First-principles data

Within HSE06 on r2SCAN geometries, an O atom (bonded to 1 In, 1 Ga and 2 Zn; 3.54 Å from the defect) at an O vacancy holding one H (charge -1; as H on metal; the missing O was bonded to 2 In and 2 Zn; nearest metals Zn at 1.9 Å, In at 2.1 Å, In at 2.1 Å, Zn at 2.5 Å and In at 3.2 Å) in amorphous InGaZnO_x (In/Ga/Zn molar ratio 5/1/6) (remark: such values missed their lab check; a learned potential made the glass; it may ionize in a larger cell; metals trap two of the electrons, and in HSE06 such forms are almost never as stable as charge +1) is found to have a quadrupole coupling C_Q of ¹⁷O of 2.53 MHz.
the gas-phase dissociation Mo(CO)4(SMe2)⁺ → Mo(CO)3(SMe2) + CO⁺ was studied in ωB97M-V//ωB97X-D3(BJ) (remark: not checked against measurements; far from the other functionals), where its dissociation energy at 0 K equals 8.76 eV.
rhodium monotelluride (RhTe) (No. 194) (r2SCAN-relaxed structure) was studied in PBEsol + Boltzmann transport with a constant relaxation time (remark: the same calculation in r2SCAN missed its lab check on Hall coefficients for a constant mean free path; the mean Hall coefficient's sign depends on the scattering that is assumed), where its ordinary weak-field Hall coefficient at 295 K (negative if electron-like) (field along a) equals 0.651 ×10⁻¹⁰ m³/C, its ordinary weak-field Hall coefficient at 295 K (negative if electron-like) (field along c) equals -1.09 ×10⁻¹⁰ m³/C and its ordinary weak-field Hall coefficient at 295 K (negative if electron-like) (averaged over directions) equals 0.072 ×10⁻¹⁰ m³/C.
An O atom (bonded to 2 Ga and 1 Zn; 3.26 Å from the defect) at an O vacancy (charge +2; the missing O was bonded to 1 In, 2 Ga and 1 Zn; nearest metals In at 2.4 Å, Ga at 2.5 Å, Zn at 2.5 Å, Ga at 2.7 Å and Ga at 3.3 Å) in underdense amorphous InGaZnO4 of density 5.53 g/cm³ was studied in HSE06 on r2SCAN geometries (remark: such values missed their lab check; a learned potential made the glass), where its quadrupole coupling C_Q of ¹⁷O equals 5.57 MHz.
wurtzite AlN co-doped with Ca (33.3% of cation sites) and Ta (16.7% of cation sites) (cell and ions relaxed to zero stress, single Al24Ca16Ta8N48 SQS cell) was studied in r2SCAN+rVV10 (remark: not checked against measurements), where its lattice constant a equals 3.422 Å and its lattice constant c equals 5.104 Å.
Va_Zr in zircon-type ZrSiO4 (charge -2, atom: O with 1 O at 1.49 Å, 1 Si at 1.71 Å and 1 Zr at 2.38 Å, 2.3 Å from the defect) was studied in r2SCAN ΔSCF (remark: such values missed their lab check), where its initial-state part of the O 1s shift (relative to the perfect crystal) equals 2.05 eV.
Within LAK ΔSCF on r2SCAN geometries, a Zn atom (neighbours O at 1.98, 2.00 and 2.02 Å; H at 1.59 Å; nearest metal In at 2.87 Å; 1.59 Å from the defect) at an O vacancy holding one H (charge +1; as H on metal; the missing O was bonded to 1 In and 2 Zn; nearest metals Zn at 2.0 Å, Zn at 2.2 Å, In at 2.5 Å, Zn at 3.0 Å and In at 3.1 Å) in amorphous In-Ga-Zn oxide (In:Ga:Zn = 2:1:3) (remark: not checked against measurements; a learned potential made the glass; without the cell's charged background, about 0.2 eV higher per unit of positive charge) is found to have a core-level Zn 2p binding-energy shift (relative to its element's mean in the defect-free film) of 0.42 eV.
An N atom (bonded to 3 Si at 1.75 to 1.79 Å; 4.4 Å into the amorphous Si3N4 from the interface) in a stack of Si3N4 on Si(001) was studied in r2SCAN ΔSCF on HSE06 geometries (remark: atoms' shifts narrowly missed their lab check; one small model of the interface), where its core-level N 1s binding-energy shift (relative to the mean line inside the amorphous Si3N4) equals 0.09 eV.
Within rev-vdW-DF2, CH3I on Al/Sc-terminated Al3Sc(111) is found to have a zero-point energy change on adsorption of 0.01 eV, a net Bader charge on the adsorbate of -0.10 e, a work function change on adsorption (one adsorbate per 1.16 nm²) of -0.46 eV and a highest harmonic wavenumber of the adsorbate of 3103 cm-1.
The band of the rock of CH3 bonded to C (the 2nd highest in wavenumber of 3 such; 2 modes per cell) at the reacting site after the step O-H* + Hf(NEtMe)4 → O-Hf(NEtMe)3* + HNEtMe on α-cristobalite SiO2(101) with 4.9 single silanols per nm² (1.6 nm² cell) was studied in r2SCAN+rVV10 (remark: the product may have lower forms), where its share of the named motion in the band equals 25 %.
Within optB88-vdW//rev-vdW-DF2, bond scission in CCCC* to give CCC* and C* on the RhSi(011) slab terminated by Si atoms (structure type MnP, bulk cell with b < a < c) (remark: the same calculation in rev-vdW-DF2 missed its lab check) is found to have an activation barrier from the adsorbed reactant of 2.21 eV.
A Zn atom (bonded to 4 O; 3.05 Å from the defect) at interstitial H (charge -1; as H on metal; nearest metals Zn at 1.5 Å, In at 2.2 Å, Zn at 2.5 Å, In at 2.6 Å and Zn at 2.8 Å) in In-Zn-O in the amorphous phase (In:Zn at. ratio 1:2) was studied in HSE06 on r2SCAN geometries (remark: such values missed their lab check; a learned potential made the glass; usually not the lowest form at this charge; includes a lasting rearrangement of the glass), where its quadrupole coupling C_Q of ⁶⁷Zn equals 11.5 MHz.
La on Hf's site next to a vacancy of O in monoclinic HfO2 (P21/c) (on the O site with 3 Hf neighbours at a mean 2.08 Å, net spin 0 μB at charge +1 and 1 μB at charge 0) was studied in DD-r2SCAN (remark: the host also self-traps holes; such barriers missed their lab check, and real ones can be far lower), where its Marcus capture barrier (hole capture at charge 0) equals 1.83 eV.
a reorganized amorphous Si3N4 surface with NH2 and NH terminations after displacement of 2.6 NH2 nm⁻² by Br (1.16 nm² surface cell) was studied in r2SCAN+rVV10 (remark: one patch of a glass that a learned potential made), where its number of broken back bonds in the cell equals 0.0.
the reaction ZrOF2(g) → ZrOF(g) + F(g) was studied in B2GP-PLYP-D3(BJ)//ωB97X-D3(BJ) (remark: not checked against measurements), where its bond dissociation energy at 0 K equals 6.46 eV.
A Zn atom (neighbours O at 1.89, 1.89 and 1.93 Å; H at 1.86 Å; nearest metal Zn at 2.86 Å; 1.86 Å from the defect) at interstitial H (charge 0; as H on metal; nearest metals Zn at 1.7 Å, Zn at 1.9 Å, Zn at 2.7 Å, In at 2.8 Å and Zn at 2.8 Å) in amorphous InGaZnO_x (In/Ga/Zn molar ratio 1/3/2) was studied in r²SCAN (remark: a learned potential made the glass; this form is never the stable one in HSE06), where its net s spin on the atom (in its PAW sphere) equals -0.008 electrons, its net p spin on the atom (in its PAW sphere) equals 0.006 electrons and its net d spin on the atom (in its PAW sphere) equals 0.042 electrons.
Within r2SCAN+rVV10 + transition-state theory with a kT/h prefactor, an O vacancy close to the interface of a HfO2/SiO2 gate stack on Si0.75Ge0.25(001) biaxially strained to match Si (2.6 Å into the amorphous SiO2 from interface 1, the upper (001) face of Si0.75Ge0.25 against SiO2, total charge 0, reaction: among the atoms of Si-Si + H2, a step that breaks H-H and forms Hf-O, Si-H and Si-H) (remark: one path at one site in one model; a more direct path may be much lower; the reactants have a lower arrangement; not checked against measurements) is found to have a log10 of the zero-point-corrected forward rate per second (at 125 °C) of -6.0 and a log10 of the zero-point-corrected forward rate per second (at 400 °C) of 2.0.
Sn-doped β-Ga2O3 (C2/m, 2.5% of Ga sites substituted, 9.5×10²⁰ cm⁻³) (periodic neutral impurity centers, 6 O in the first coordination shell, pristine r2SCAN lattice vectors, non-SOC calculation) was studied in r²SCAN (remark: not checked against measurements), where its number of free electrons per dopant equals 1.
La2O3 (P-3m1) (A-type structure, in shear on (11-20) along [0001], other stresses relaxed) was studied in r²SCAN (remark: the indices depend on the axes' setting, which may be turned 180° about c from the usual one), where its strain energy (at 38.5% shear strain) equals 169.3 meV/atom.
the dissociation of Al(N(CH3)2)F* into AlF* and N(CH3)2* on Al/Ni-terminated NiAl(110) was studied in harmonic transition-state theory on r2SCAN+rVV10//rev-vdW-DF2 (remark: the same calculation in rev-vdW-DF2 missed its lab check on barriers), where its log10 of the forward rate constant in s⁻¹ (200 °C) equals 1.5, its log10 of the forward rate constant in s⁻¹ (300 °C) equals 3.4, its log10 of the forward rate constant in s⁻¹ (400 °C) equals 4.8 and its log10 of the backward rate constant in s⁻¹ (300 °C, per site at unit coverages) equals 11.2.
Within RPBE//rev-vdW-DF2, CCCCC(ads) → CCCC(ads) + C(ads) on Ru(10-15) (remark: not checked against measurements) is found to have a reaction energy (each species adsorbed separately) of -0.58 eV.
polar orthorhombic Hf0.5Zr0.5O2 (space group 29) with cation-site Ga at 12.5% and compensating O vacancies on 3.12% of the O sublattice (σ = 0, Hf14Zr14Ga4O62 SQS (one configuration), lowest path found for P reversal of 32 f.u., no constraint on the path) was studied in GGA-PBEsol (remark: not checked against measurements), where its switching barrier equals 58.6 meV per formula unit.
Within r2SCAN+rVV10, a single Ir adatom on free-standing pristine monolayer 1H-MoS2 under 4% biaxial tensile strain (relaxed adsorption geometry) (remark: this method missed its lab check) is found to have a distance from the sheet's mid-plane of 2.59 Å.
Within ωB97M-V//ωB97X-D3(BJ), the gas-phase dissociation Co(SiH3)(CO)⁺ → Co(CO)⁺ + SiH3 (remark: not checked against measurements; spin-contaminated) is found to have a dissociation energy at 0 K of 1.90 eV.
The N_O–N_O complex in sapphire (aluminum(III) oxide) (charge +2, spin 1, about C1 symmetry, nucleus: Al with 5 O at 1.83 to 1.98 Å and 1 N at 2.12 Å, 2.9 Å from the atom with the most spin) was studied in HSE (remark: the isotropic part lacks core polarization), where its isotropic ²⁷Al hyperfine coupling a equals 18.6 MHz and its axial ²⁷Al hyperfine coupling b (A∥ = a + 2b) equals 3.42 MHz.
An N atom (bonded to 1 H at 1.01 Å and 2 Si at 1.73 to 1.74 Å; 0.9 Å into the amorphous Si2N2O from the interface) in a stack of Si2N2O-on-silicon system with (001) substrate orientation was studied in r2SCAN ΔSCF on HSE06 geometries (remark: atoms' shifts narrowly missed their lab check; one small model of the interface), where its core-level N 1s binding-energy shift (relative to the mean line inside the amorphous Si2N2O) equals -0.33 eV.
Within DFT-LDA, wurtzite AlN with Sc on 33.3% of the cation sites, with the dopants filling whole columns along c (stress-free, Al32Sc16N48 cell, single domain) is found to have an elastic constant C11 of 312 GPa, an elastic constant C12 of 158 GPa, an elastic constant C13 of 139 GPa, an elastic constant C33 of 206 GPa and an elastic constant C44 of 101 GPa.
Within r2SCAN-D4//ωB97X-D3(BJ), the gas-phase dissociative electron attachment e⁻ + In(SiMe3)Cl2 → In(SiMe3)Cl⁻ + Cl (remark: not checked against measurements) is found to have a thermochemical threshold energy at 0 K of 2.13 eV.
Within r2SCAN on HSE06 geometries, Al on Si's site next to In on Si's site in diamond cubic Si (Fd-3m) (charge -1, spin 1/2, about C3v symmetry, nucleus: Si with 3 Si at 2.33 to 2.34 Å and 1 In at 2.52 Å, 4.17 Å from the atom with the most spin, mean of 3 alike) is found to have a net spin on the atom (in its Voronoi cell) of 0.032 electrons.
Within r2SCAN + SOC, CrB-type PdZr (r²SCAN meta-GGA geometry, axes labelled b, c, a from longest to shortest) (remark: the lattice has imaginary phonons at 295 K in one or more functionals) is found to have a product ρλ of resistivity and mean free path (constant mean free path, along a) of 14.6 ×10⁻¹⁶ Ω m², a product ρλ of resistivity and mean free path (constant mean free path, along b) of 18.6 ×10⁻¹⁶ Ω m², a product ρλ of resistivity and mean free path (constant mean free path, along c) of 21.7 ×10⁻¹⁶ Ω m² and a product ρλ of resistivity and mean free path (constant mean free path, from the conductivity's mean over directions) of 17.8 ×10⁻¹⁶ Ω m².
AlN (wurtzite) (stress-free, uniform polarization reversal through the layered hexagonal structure) was studied in GGA-PBEsol, where its spontaneous polarization (half the charge switched along c) equals 133.8 μC/cm².
An H atom (neighbours In at 1.93 Å (which has 5 O), In at 2.03 Å (6 O); nearest O at 2.53 and 2.59 Å) at interstitial H (charge -1; as H on metal; nearest metals In at 1.9 Å, In at 2.0 Å, In at 2.9 Å, In at 3.0 Å and In at 3.2 Å) in amorphous In2O3 was studied in HSE06 on r2SCAN geometries (remark: such values missed their lab check, which had only other elements; a learned potential made the glass; usually not the lowest form at this charge; the sign means little, as η is near 1), where its quadrupole coupling C_Q of ²H equals -0.026 MHz and its field-gradient asymmetry η equals 0.93.